r2SCAN run on H_i in a-In-Ga-Zn-O (In:Ga:Zn = 2:1:3), mean over O sites bonded to 1 In + 2 Ga (remark: a learned potential made the glass; not checked against measurements) finished: energy relative to the average O site (charge +1) = -0.04 eV
PBE0-D3(BJ)/SMD//B3LYP-D4 run on HF-induced Ge–H bond breaking in the SiGe model cluster GeH(SiH3)(OH)–H in water, 3 further explicit waters, etchant at 1 mol/L, associative path (remark: this method missed its lab check; ωB97M-V's barriers for Ge and SiGe are far above those from measured etch rates) finished: Gibbs energy barrier at 25 °C (largest rise from the reactants or any minimum reached first) = 118.5 kJ/mol, log10 of the Eyring rate per bond in s⁻¹ (25 °C, 1 mol/L of etchant) = -8.0